Mo3O12W (Pm) / DFT (PBEsol) / calculated band gap: 1.23 eV
CdMg2O6Zn3 (Cm), [010] axis strained uniaxially by -3% / DFT (PBEsol) / calculated band gap: 1.07 eV